Computed values

## AsCuSr in #194
HSE06 results
theoretical Eg: 0.70 eV